Calculated properties

We ran PBE+D3(BJ) on rhombohedral ordered CdI$_{1.5}$Cl$_{0.5}$ (R$\bar{3}$m) (+1.6% biaxial strain in the (0001) plane) and found that its lattice strain Δd/d$_{0}$ of the (0001) planes is -1.248 %.
When CoPtCu6 (P-6m2) (+1.5% biaxial strain in the (0001) plane) is calculated with PBE, the lattice strain Δd/d$_{0}$ of the (0001) planes is -1.121 %.
We ran PBEsol on trigonal CoNi$_{2}$Si$_{6}$ (P$\bar{3}$m1) (-1.5% biaxial strain in the (0001) plane) and found that its lattice strain Δd/d$_{0}$ of the (0001) planes is 0.904 %.
When 6H-carborundum (-1.6% biaxial strain in the (0001) plane) is calculated with PBE, the lattice strain Δd/d$_{0}$ of the (0001) planes is 0.337 %.
We ran r2SCAN on hexagonal ordered W$_{0.375}$Mo$_{0.625}$N (P$\bar{6}$m2) (-0.75% biaxial strain in the (0001) plane) and found that its lattice strain Δd/d$_{0}$ of the (0001) planes is 0.429 %.
We ran PBE on hexagonal yttrium monotelluride (P$\bar{6}$m2) (+2.25% biaxial strain in the (0001) plane) and found that its lattice strain Δd/d$_{0}$ of the (0001) planes is -1.411 %.
When hexagonal C$_{2}$SiTi (P6$_{3}$mc) (-2% biaxial strain in the (0001) plane) is calculated with PBE, the lattice strain Δd/d$_{0}$ of the (0001) planes is 1.718 %.
When trigonal ordered HfS$_{0.5}$Se$_{1.5}$ (P3m1) (-2% biaxial strain in the (0001) plane) is calculated with PBE+D3(BJ), the lattice strain Δd/d$_{0}$ of the (0001) planes is 0.783 %.
We ran PBE on trigonal AlAsIn$_{2}$P$_{2}$ (P3m1) (+3% biaxial strain in the (0001) plane) and found that its lattice strain Δd/d$_{0}$ of the (0001) planes is -1.497 %.
When trigonal Al$_{3}$AsNP (P3m1) (-1% biaxial strain in the (0001) plane) is calculated with PBEsol, the lattice strain Δd/d$_{0}$ of the (0001) planes is 0.769 %.
We ran PBE+D3(BJ) on hexagonal ordered GaTe$_{0.5}$Se$_{0.5}$ (P6$_{3}$mc) (+1.5% biaxial strain in the (0001) plane) and found that its lattice strain Δd/d$_{0}$ of the (0001) planes is -0.967 %.
When rhombohedral Al$_{2}$LaO$_{6}$Y (R32) (+1% biaxial strain in the (0001) plane) is calculated with PBE, the lattice strain Δd/d$_{0}$ of the (0001) planes is -0.463 %.
We ran PBEsol on CoPtCu (P3m1) (+1.6% biaxial strain in the (0001) plane) and found that its lattice strain Δd/d$_{0}$ of the (0001) planes is -1.219 %.
When rhombohedral Li$_{2}$NbO$_{6}$Ta (R$\bar{3}$) (-1% biaxial strain in the (0001) plane) is calculated with PBEsol, the lattice strain Δd/d$_{0}$ of the (0001) planes is 0.736 %.
When MgZnO2 (R3m) (+0.5% biaxial strain in the (0001) plane) is calculated with PBE, the lattice strain Δd/d$_{0}$ of the (0001) planes is -0.339 %.
When rhombohedral GeS$_{3}$Sn$_{4}$Te$_{2}$ (R3m) (-1% biaxial strain in the (0001) plane) is calculated with PBE, the lattice strain Δd/d$_{0}$ of the (0001) planes is 1.313 %.
When trigonal HfS$_{8}$Ti$_{2}$Zr (P3m1) (+1.5% biaxial strain in the (0001) plane) is calculated with PBE+D3(BJ), the lattice strain Δd/d$_{0}$ of the (0001) planes is -0.594 %.
When SrCu2As2 (P-3m1) (-2.4% biaxial strain in the (0001) plane) is calculated with r2SCAN, the lattice strain Δd/d$_{0}$ of the (0001) planes is 2.448 %.
When rhombohedral Co$_{3}$InPbS$_{2}$ (R$\bar{3}$m) (-4.5% biaxial strain in the (0001) plane) is calculated with PBEsol, the lattice strain Δd/d$_{0}$ of the (0001) planes is 2.868 %.
When Mo2Se3Te (P3m1) (+1.2% biaxial strain in the (0001) plane) is calculated with PBE+D3(BJ), the lattice strain Δd/d$_{0}$ of the (0001) planes is -0.498 %.
We ran PBEsol on hexagonal Ru$_{3}$Si$_{2}$Y (P6/mmm) (-3% biaxial strain in the (0001) plane) and found that its lattice strain Δd/d$_{0}$ of the (0001) planes is 3.385 %.
We ran PBE on trigonal platinum dibismuthide (P31m) (-1% biaxial strain in the (0001) plane) and found that its lattice strain Δd/d$_{0}$ of the (0001) planes is 1.263 %.
When hexagonal BGaNP (P$\bar{6}$m2) (+1.2% biaxial strain in the (0001) plane) is calculated with PBE+D3(BJ), the lattice strain Δd/d$_{0}$ of the (0001) planes is -0.029 %.
When hexagonal Hf$_{2}$N$_{2}$S (P6$_{3}$/mmc) (-1.5% biaxial strain in the (0001) plane) is calculated with PBEsol, the lattice strain Δd/d$_{0}$ of the (0001) planes is 1.164 %.